Computed values

Within HSE06 on r2SCAN geometries, an O atom (neighbours In at 2.04 Å (which has 5 O), In at 2.10 Å (5 O), In at 2.15 Å (6 O); 3.01 Å from the defect) at an O vacancy holding one H (charge 0; as H on metal; the missing O was bonded to 1 In and 2 Zn; nearest metals Zn at 1.3 Å, Zn at 2.1 Å, In at 2.1 Å, Ga at 3.1 Å and Zn at 3.7 Å) in low-density a-InGaZnO₄ (ρ = 5.53 g/cm³) (remark: not checked against measurements; a learned potential made the glass; it may ionize in a larger cell; this form is never the stable one in HSE06) is found to have a ¹⁷O isotropic hyperfine coupling constant of -55.1 MHz, a principal ¹⁷O hyperfine coupling constant of smallest magnitude of -40.4 MHz, a principal ¹⁷O hyperfine coupling constant of intermediate magnitude of -40.9 MHz and a largest-magnitude principal value of the ¹⁷O hyperfine tensor of -83.9 MHz.